SnZnAg2TeS3(001) surface (space group Cm) by r2SCAN+rVV10 (remark: may be polar) -> surface energy 0.94 J/m2
Ga3OsBa(110) surface (space group Pm-3m) by r2SCAN meta-GGA -> surface energy 1.06 J/m2
InAu31S16(01-12) surface (space group R-3m) by r2SCAN meta-GGA -> surface energy 0.38 J/m2
Fe3Ni4Al (space group I4/mmm), (112) surface by r2SCAN meta-GGA -> surface energy 2.32 J/m2
Y12Bi3SbO28 (space group C2/m), (30-1) surface by r2SCAN meta-GGA -> surface energy 0.94 J/m2
Rh7Tm4Ge6(211) surface (space group Im-3m) by r2SCAN meta-GGA -> surface energy 1.74 J/m2
Zr2Hf3Sc(11-20) surface (space group P-62m) by r2SCAN meta-GGA -> surface energy 1.87 J/m2
GaPdMgLi(331) surface (space group F-43m) by r2SCAN+rVV10 (remark: perhaps lowered by a distortion) -> surface energy 0.99 J/m2